First-principles data

ZnRuSrH6 [#216] by DFT-r2SCAN → formation energy -0.26 eV atom⁻¹
Na2PtH3 [P42/mmc] by DFT-PBEsol → formation energy -0.34 eV atom⁻¹